First-principles data

Within rev-vdW-DF2//r2SCAN+rVV10, the reaction C2H3O2* + H2O → AcOH + OH* at a full inhibitor layer of acetic acid (bound by AcOH → C2H3O2* + ½ H2; 7.6 per nm²) on bare Ru(0001) (1.57 nm² cell) (remark: r2SCAN+rVV10 missed its lab check on layers' densities and losses) is found to have an apparent activation energy relative to the separated reactants of 0.79 eV, a ΔE, separated reactants → adsorbed products of 0.65 eV, a reaction energy from the separated reactants to the separated products of 1.38 eV and a reaction energy for desorption of the gaseous product of 0.73 eV.